rev-vdW-DF2 gives Sn2Sb2STe4 (space group C2/m) a theoretical band gap of 0.00 eV.
BEEF-vdW predicts that niobium replacing titanium in TiPdGe (space group P31m) (1 in 9) has a density of states within about 0.4 eV of the Fermi energy of 0.646 states/eV per atom.
r²SCAN+rVV10 predicts that neutral nickel on the cobalt site in CoNi3 (space group P-6m2) (36-atom cell) has a density of states within about 0.4 eV of the Fermi energy of 1.192 states/eV per atom, a degree of spin polarisation around EF of -74.00 %, a total spin moment per cell of 34.05 μ_B and a highest spin moment of any atom of 1.975 μ_B.
PET-OMat-S+D3(BJ) (machine-learned potential) predicts that a neutral native calcium interstitial in CaMg2PAs (space group P3m1) (30-atom cell, from the pure elements) has a formation energy E_f of 1.54 eV.
HSE gives the (111) surface of YbTl3 (space group Pm-3m) (8.2 Å film) a density of states within about 0.2 eV of the Fermi energy of 0.515 states/eV per atom.
SG4 predicts that a (010)-oriented surface of Cu2SiS3 (space group Fdd2) (16.5 Å film) (remark: doubtful: it includes the strain energy of another functional's geometry) has a surface energy of 0.43 J m-2.
r²SCAN predicts that a neutral native chlorine interstitial in La4InCl5 (space group P-1) (30-atom cell) has a largest host-atom relaxation distance of 1.462 angstrom.
r²SCAN gives a (0001)-oriented surface of AcAt3 (space group P63/m) (7.4 Å film) a surface energy of 0.28 J m-2.